Computed values

1. amorphous gallium-zinc oxide (2:1 Ga:Zn), O atom (of a hydroxyl; neighbours Zn at 1.91 Å (which has 4 O), Zn at 1.95 Å (4 O), Zn at 2.07 Å (4 O); H at 1.017 Å; 1.02 Å from the defect) at interstitial H (charge +1; as a hydroxyl; nearest metals Zn at 2.2 Å, Zn at 2.4 Å, Zn at 2.5 Å, Ga at 2.7 Å and Zn at 2.9 Å): r2SCAN with half a core hole (remark: such values missed their lab check; a learned potential made the glass) oxygen K-edge absorption threshold shift ΔE relative to the same atom in the absence of the defect 2.06 eV, O K-edge absorption centroid shift relative to the same atom without the defect 1.28 eV
2. amorphous gallium-zinc oxide (1:2 Ga:Zn), O atom (of a hydroxyl; neighbours Zn at 1.91 Å (which has 4 O), Zn at 1.96 Å (4 O); H at 0.984 Å; 0.98 Å from the defect) at interstitial H (charge +1; as a hydroxyl; nearest metals Zn at 2.3 Å, Zn at 2.4 Å, Ga at 2.5 Å, Zn at 2.8 Å and Zn at 3.0 Å): r2SCAN with a full core hole (remark: such values missed their lab check; a learned potential made the glass) oxygen K-edge absorption threshold shift ΔE relative to the same atom in the absence of the defect 1.59 eV, O K-edge absorption centroid shift relative to the same atom without the defect 1.05 eV